Calculated properties

formula  system  functional  remark  average a-axis polar displacement of titanium atoms [Å]  mean Ti polar displacement along the b axis [Å]  average polar displacement of Ti along c [Å]
perovskite BaTiO3 with 6 Pb for Ba in 8 formula units  one quasi-random cell, stress-free, space group P4mm, pseudocubic axes a ≤ b ≤ c  DFT (LDA)  not checked against measurements; includes local shifts around the defects  0.000  0.000  0.227